Simulation summary

Zr2Pt2GaBi (I-42d), Zn substituting for Ga, 1 in 4 by rev-vdW-DF2 -> theoretical widest band gap in the vicinity of the Fermi level 0.871 eV, theoretical occupied-unoccupied gap 0.000 eV
CaY2O4 (Fd-3m) by SevenNet-0 (machine-learned potential) -> polycrystalline longitudinal sound velocity 6.337 km/s, polycrystalline shear wave velocity 3.217 km/s, θD from elastic constants 424.3 K
(100) zircon-type YbVO4 surface, film 3.5 angstroms in thickness by LDA -> near-Fermi-level density of states (DOS, window half-width ≈ 0.2 eV) 1.610 states/eV per atom, spin polarization near EF -98.17 %, max. atomic spin moment ms 0.760 μB
LaPbO2Cl (P21/m) by HSE12 -> theoretical electronic band gap 4.56 eV
Ta5AlSi2 (I4/mcm), neutral H interstitial, 32-atom cell by MS-PBEl -> near-Fermi-level density of states (DOS, window half-width ≈ 0.4 eV) 0.277 states/eV per atom
(110) ScZrRuCo surface (F-43m), film 11.2 angstroms in thickness by BEEF-vdW -> vacuum work function 4.16 eV
ordered NbWS0.5Te3.5 (P3m1), neutral Nb_{W} defect (next to 3 S and 3 Te), 36-atom supercell by HISS -> near-Fermi-level density of states (DOS, window half-width ≈ 0.4 eV) 0.399 states/eV per atom
IrNi3Se8 (P-3m1), free-standing 2D crystal, 1 ML by r2SCAN+rVV10 -> formation energy from the elements -0.21 eV per atom
V3Mo2Pd (P4/mmm) by PET-OMat-S (machine-learned potential) (remark: without LO-TO splitting) -> top zone-centre optical mode 288 cm-1
Pb3SSe2 (P21/m) by HSE -> volume 28.4 Å³/atom
triclinic CuWO4, Ru_{Cu} defect, 1 of 4 replaced by r²SCAN (remark: not the ground state) -> near-Fermi-level density of states (DOS, window half-width ≈ 0.4 eV) 0.316 states/eV per atom, spin polarization near EF -96.04 %, total spin moment ms of the cell 3 μB, max. atomic spin moment ms 1.004 μB
Zr2Cu2Ga3 (P21/m), neutral H_{i} defect, 28-atom supercell by r²SCAN -> largest displacement of a host atom 0.132 Å
(001) CoPt surface (P4/nmm), film 14.4 angstroms in thickness by HSE -> vacuum work function 5.28 eV
NbAsSe5 (P21/m), free-standing 2D crystal, 2-layer slab by HSE06+D3(BJ) -> theoretical electronic band gap 0.00 eV
Zn3In2Ge3N8 (Pm), C substituting for N (site 2 of 8), 1 in 16 by r2SCAN+rVV10 -> theoretical widest band gap in the vicinity of the Fermi level 0.677 eV, theoretical occupied-unoccupied gap 0.000 eV
MnFe2Co9 (P4/mmm), Ni_{Fe} defect, 25% Ni-doped by r2SCAN-L -> near-Fermi-level density of states (DOS, window half-width ≈ 0.4 eV) 0.944 states/eV per atom, spin polarization near EF -63.11 %, total spin moment ms of the cell 45.96 μB, max. atomic spin moment ms 3.360 μB